{"compound": "orthorhombic Au1 Cu1 S1", "space_group": "Cmcm", "method": "DFT-r2SCAN", "calculated E_gap [eV]": 0.89}
{"compound": "Pb2Y2O7", "space_group": "Fd-3m", "system": "(111) surface", "method": "DFT-r2SCAN", "remark": "may be polar", "specific surface energy [J m⁻²]": 1.03}